Calculated properties

| Crystal | Symmetry | Case | Method | Result | experiment |
|---|---|---|---|---|---|
| V2TaC2 | I4/mmm | - | r2SCAN meta-GGA | density 9.32 g/cm³; energy above competing phases 136 meV/atom; cohesive energy 7.03 eV/atom; states at Fermi level 0.61 per eV per atom | - |
| W4HfO12 | P-1 | - | r²SCAN+U | density 8.67 g/cm³ | - |
| GaAu3BaS4 | C2/m | - | r2SCAN meta-GGA | density 6.87 g/cm³; energy above competing phases 129 meV/atom; cohesive energy 3.76 eV/atom | - |
| RuSnTeO7 | C2 | - | r²SCAN+rVV10 | density 6.77 g/cm³; cohesive energy 4.57 eV/atom | - |
| CaLi4TeI4 | P3m1 | - | r2SCAN meta-GGA | density 3.54 g/cm³; energy above competing phases 19 meV/atom; cohesive energy 3.05 eV/atom | - |
| Al2Co5Te3 | P4/mmm | - | r²SCAN+rVV10 | density 6.67 g/cm³; energy above competing phases 215 meV/atom; cohesive energy 4.08 eV/atom; states at Fermi level 0.39 per eV per atom | - |
| MoTa2N5 | P21/c | no spin | r2SCAN meta-GGA | density 8.68 g/cm³; cohesive energy 6.61 eV/atom; states at Fermi level 0.039 per eV per atom | - |
| MgSc3Si | P4/nmm | - | r2SCAN meta-GGA | density 2.90 g/cm³; energy above competing phases 69 meV/atom; cohesive energy 4.07 eV/atom; states at Fermi level 0.71 per eV per atom | - |
| MnBr2 | P-3 | - | r²SCAN+U+rVV10 | density 4.49 g/cm³; energy above competing phases 19 meV/atom | MnBr2 (P-3m1): density 4.38 g/cm³ (given as specific gravity) |
| La4AsO2 | P-3 | - | r²SCAN+rVV10 | density 6.56 g/cm³; energy above competing phases 56 meV/atom; cohesive energy 5.92 eV/atom; states at Fermi level 0.41 per eV per atom | - |
| Ni2SrB2 | Cmcm | - | r2SCAN meta-GGA | density 5.02 g/cm³; cohesive energy 5.09 eV/atom; states at Fermi level 0.335 per eV per atom | - |
| ZnBa2TeO6 | Fm-3m | - | r²SCAN+rVV10 | density 7.00 g/cm³; energy above competing phases -59 meV/atom; cohesive energy 4.87 eV/atom | - |